| formula | symmetry | system | functional | remark | ⁶⁹Ga A-tensor eigenvalue of least magnitude [MHz] | middle principal value of A(⁶⁹Ga) by magnitude [MHz] | principal value of A(⁶⁹Ga) with the greatest magnitude [MHz] |
|---|---|---|---|---|---|---|---|
| beta-Ga2O3 | C2/m | W on Ga's site, charge +2, spin 1/2, on the Ga site with 6 O at a mean 2.00 Å, about Cs symmetry, nucleus: Ga with 4 O at 1.82 to 1.89 Å, 3.38 Å from the atom with the most spin, mean of 2 alike | hybrid DFT (HSE06) | the isotropic part lacks core polarization | 73.7 | 74.1 | 84.5 |
| GaN | - | point defect Tiᵢ, charge +1, spin 3/2, about C3v symmetry, nucleus: Ga with 4 N at 1.84 to 2.05 Å and 1 Ti at 2.34 Å, 2.34 Å from the atom with the most spin, mean of 3 alike | hybrid DFT (HSE06) | the ground state is unsure; the isotropic part lacks core polarization | 45.9 | 46.2 | 65.5 |
| GaAs | - | V_{As}–V_{Ga} complex, charge -1, spin 1/2, about Cs symmetry, nucleus: Ga with 3 As at 2.47 Å, with the most spin | hybrid DFT (HSE06) | this charge is never the stable one; the isotropic part lacks core polarization | 1056 | 1058 | 1284 |
| InGaZnO₄ | P2/m | point defect Fᵢ, Ga and Zn ordered in rows, charge 0, spin 1/2, about Cs symmetry, nucleus: Ga with 5 O at 1.94 to 2.11 Å and 1 F at 2.03 Å, 4.26 Å from the atom with the most spin | hybrid DFT (HSE06) | the isotropic part lacks core polarization | -6.89 | -8.10 | -8.31 |